Simulation summary

With PBE+U, we obtain for orthorhombic Sr₂YNi₃O₇ (space group Pmm2, orthorhombic) a magnetic moment per atom of 0.00 μB per atom.

Calculations on triclinic Y₄Mn₃ZnO₁₂ (space group P-1, triclinic) with PBE+U yield a magnetic moment per atom of 0.55 μB per atom.

With LDA, we obtain for CrTaNb2N4 (space group R-3m) a magnetic moment per atom of 0.27 μB per atom.

With r2SCAN+rVV10, we obtain for tetragonal PrNi₂Sb₂ (space group I4/mmm, tetragonal) (remark: not the ground state) a magnetic moment per atom of 0.50 μB per atom.

With PBE, we obtain for NaMn2InS4 (space group I-42m) a magnetic moment per atom of 0.00 μB per atom.

With r2SCAN, we obtain for pyrophanite (manganese titanate) (cell parameters taken from ZnTiO₃) a magnetic moment per atom of 1.00 μB per atom.

With LDA, we obtain for cubic manganese aluminum (space group Pm-3m, cubic) (+3% shear deformation between [110] and [001]) a magnetic moment per atom of 0.89 μB per atom.

With r2SCAN, we obtain for rhombohedral Li₂TaOsO₆ (space group R3, rhombohedral) a magnetic moment per atom of 0.30 μB per atom.